crystal & space group & system & functional & remark & result & expt. \\
\hline
rhombohedral BiAlO$_3$ & - & - & DFT-PBEsol & - & average volume per atom 11.0 A^3/atom & - \\
Mg$_3$SeTe$_2$ & Imm2 & under biaxial strain of +2.25% in the (010) plane & LAK & - & strain energy 7.175 meV per atom; mean in-plane stress σ$_∥$ (positive = tensile) 1.621 GPa & - \\
Ti$_3$VC$_2$N$_2$ & R3m & - & DFT-r2SCAN & - & DOS within ~0.2 eV of E$_F$ 0.405 states/eV per atom & - \\
indium monotelluride-II & - & at 0.5 gigapascals & WC & - & DOS within ~0.2 eV of E$_F$ 0.480 states/eV per atom; avg. Fermi velocity v$_F$ 9.761 10⁵ m/s & - \\
CoWP (cobalt tungsten phosphide) & Pnma & under uniaxial strain of -1% in the [010] direction & DFT-r2SCAN & - & average volume per atom 11.9 A^3/atom & - \\
TiSiC$_2$ & P-4m2 & - & GW (G₀W₀@LDA) & - & theoretical band gap E$_g$ 0.98 eV & - \\
ordered W$_{0.5}$Mo$_{0.5}$Se$_2$ & - & isolated sheet, +1% in-plane biaxial strain & GFN1-xTB (tight binding) & - & electron effective mass 0.54 m₀ & - \\
CaPbNb2O6 & Amm2 & - & DFT-PBE & - & DOS within ~0.2 eV of E$_F$ 0.323 states/eV per atom & - \\
MnCo$_6$Pt intermetallic & P4/mmm & under uniaxial strain of +2% in the [110] direction & DFT-PBEsol & doubtful & DOS within ~0.2 eV of E$_F$ 1.151 states/eV per atom; spin polarization ratio near the Fermi energy -56.35 %; maximum atom-resolved spin moment 2.539 μB; strain energy 4.721 meV per atom; uniaxial stress σ (positive in tension) 6.422 GPa & - \\
ilmenite sodium antimonate & R-3 & - & revPBE & - & theoretical band gap E$_g$ 2.24 eV & band gap = 3.6 eV (ilmenite) \\
CdZnO2 & P3m1 & - & DFT-PBEsol & - & Debye temperature (elastic) 277.8 K & - \\
Ru$_3$NiSi$_8$ (ruthenium nickel silicide) & Cmmm & - & DFT (LDA) & - & average volume per atom 14.2 A^3/atom & - \\
magnesium metaphosphate & P4$_2$/mnm & - & DFT-PBE & - & average volume per atom 8.4 A^3/atom & - \\
Fe2PI & R-3m & - & AM05 & doubtful: it includes the strain energy of another functional's geometry & formation enthalpy -0.02 eV per atom & - \\
AlB3As4 & P-43m & - & GW (G₀W₀@PBEsol) & - & theoretical band gap E$_g$ 1.33 eV & - \\
CsNaNiF$_6$ (cesium sodium nickel fluoride) & F-43m & - & PBE+U & - & electron effective mass 3.36 m₀ & - \\
Ca$_3$Li$_3$SbPAs & P-6 & - & MACE-MPA-0 (machine-learned potential) & - & average volume per atom 21.9 A^3/atom & - \\
AgScO$_2$ (silver scandium oxide) & R-3m & using the KScO$_2$ cell parameters & DFT (LDA) & - & mean NN distance 2.253 Å; average of the 6 shortest interatomic distances from the Ag site 2.650 Å & - \\
Bi2WO6 & Aea2 & - & HSE06@PBE & - & theoretical band gap E$_g$ 3.38 eV & - \\
AlGaHfMoO$_8$ & Cm & under biaxial strain of -2.4% in the (010) plane & DFT-r2SCAN & - & theoretical minimum vertical band gap 2.198 eV & - \\
Cd$_2$ZnTe$_3$ (cadmium zinc telluride) & Cm & under uniaxial strain of +1% in the [001] direction & HSE06@PBE & - & theoretical minimum vertical band gap 1.280 eV & - \\
ordered Cd$_{0.5}$Mg$_{0.5}$Cl$_2$ & - & isolated sheet, +1.6% in-plane biaxial strain & DFT-PBE & - & mean NN distance 2.574 Å; thickness excluding van der Waals radii 2.793 Å; shortest Cl–X distance (X in the first shell) 2.548 Å; distance from chlorine to the furthest atom in its first coordination sphere 2.686 Å & - \\
TaNbMo$_2$Se$_8$ (tantalum niobium molybdenum selenide) & - & isolated sheet, -0.75% in-plane uniaxial strain perpendicular to the shortest lattice vector & DFT (LDA) & - & workfunction 5.72 eV & - \\
KYHf$_2$O$_6$ (potassium yttrium hafnium oxide) & Amm2 & using the KLaHf$_2$O$_6$ cell parameters & revPBE & - & electron effective mass 1.30 m₀ & - \\